Simulation summary

At the harmonic transition-state theory on rev-vdW-DF2 level, the loss of one H atom from adsorbed MoO(OH)Cl2 to the Mo(110) surface, leaving MoO2Cl2* and H* (remark: this method missed its lab check on barriers) shows a log10(k1/s⁻¹), forward step, T = 200 °C of 9.3, a log10(k1/s⁻¹), forward step, T = 300 °C of 10.0, a log10(k1/s⁻¹), forward step, T = 400 °C of 10.5 and a log10 of the backward rate constant in site⁻¹ s⁻¹ at 300 °C and unit coverages of 0.1.
According to harmonic transition-state theory on optB88-vdW//rev-vdW-DF2, the surface reaction RhCl(PF3)2(ads) + B(ads) → Rh(PF3)2(ads) + BCl(ads) on Rh(211) (remark: the same calculation in rev-vdW-DF2 missed its lab check on barriers; a bond is so stretched that an adsorbate may be little more than its pieces; the barrier may be far too high, as the path may not begin at the reactant's lowest pose; the path may not begin at the reactant's pose) has a log10 of the forward rate constant in s⁻¹ at 200 °C, per site at unit coverages of -1.9, a log10 of the forward rate constant in s⁻¹ at 300 °C, per site at unit coverages of 0.5 and a log10 of the forward rate constant in s⁻¹ at 400 °C, per site at unit coverages of 2.3.
According to harmonic transition-state theory on optB88-vdW//rev-vdW-DF2, the reaction RuO(PhEt)* → Ru(PhEt)* + O* on Ru(10-15) (PhEt: ethylbenzene) (remark: the same calculation in rev-vdW-DF2 missed its lab check on barriers; the barrier may be too low, as DFT didn't follow the whole path) has a log10(k1/s⁻¹), forward step, T = 200 °C of 10.0, a log10(k1/s⁻¹), forward step, T = 300 °C of 10.5, a log10(k1/s⁻¹), forward step, T = 400 °C of 10.9 and a log10 of the backward rate constant in site⁻¹ s⁻¹ at 300 °C and unit coverages of 5.8.